Calculated properties

crystal & space group & theory & result \\
\hline
Cr2AsTe6 & #162 & r2SCAN+rVV10 & 3d orbital population per Cr atom (occupied states) 4.9; Cr 3d-band center vs. E_F (occupied states) -2.10 eV; 4s orbital population per As atom (occupied states) 1.9; As 4s-band center vs. E_F (occupied states) -10.96 eV; 4p orbital population per As atom (occupied states) 3.1; As 4p-band center vs. E_F (occupied states) -4.04 eV \\
Li2CrO2F & P-3m1 & r2SCAN+U & separation of the two highest valence bands in the VBM spin channel 0.05 eV \\
Tl2BeSiTe4 & I-42m & r2SCAN shifted to the HSE06 gap + SOC & ordinary refractive index at 589 nm 3.68; RI at 589 nm (along c) 4.45 \\
Y-Ga-Al compound YGa2Al & #123 & DFT-r2SCAN & 4d orbital population per Y atom (occupied states) 2.6; Y 4d-band center vs. E_F (occupied states) -2.62 eV; 4s orbital population per Ga atom (occupied states) 1.1; Ga 4s-band center vs. E_F (occupied states) -6.28 eV; 4p orbital population per Ga atom (occupied states) 2.0; Ga 4p-band center vs. E_F (occupied states) -3.17 eV \\